Simulation summary

When MgHgSn2P4 in I-4 is calculated with WC, the electron effective mass is 0.05 m₀. When B3PAsSb in P3m1 (uniaxially strained by +1.6% along [0001], zero transverse strain) is calculated with DFT-PBEsol, the E_strain is 3.621 meV atom⁻¹ and the uniaxial stress (tension positive) is 5.021 GPa. We ran DFT-PBEsol on HfPb2 in P21/m and found that its atomic volume is 24.4 Å³ per atom. We ran PET-MAD-S 1.6 (machine-learned potential) on HfZr4Ag in P4/mmm (remark: without LO-TO splitting) and found that its highest optical phonon frequency at Γ is 173 1/cm. When AgHg2BS4 in Pmn21 is calculated with DFT-PBEsol, the electron effective mass is 0.10 m₀. When In4Al2PN5 in P3m1 is calculated with PET-MAD-S 1.6 (machine-learned potential), the C44 is 51.81 GPa, the Poisson's ratio (Hill) is 0.319, the HV (empirical estimate) is 8.266 GPa, the polycrystalline longitudinal elastic wave velocity vl is 6.036 km s⁻¹, the polycrystalline shear wave velocity is 3.113 km s⁻¹ and the Debye temperature derived from elastic moduli is 420.3 K. We ran PBEsol+DMFT on InFeB2O6 in R-3 (under uniaxial strain of +2% in the [11-20] direction) (remark: not the ground state) and found that its largest local d moment surviving at long times in the paramagnet is 4.741 μB and its maximum short-time (τ = 0) d-shell moment is 4.764 μB. We ran MACE-MPA-0 (machine-learned potential) on Hf2Sn in I4/mmm (remark: without LO-TO splitting) and found that its highest optical phonon frequency at Γ is 120 1/cm.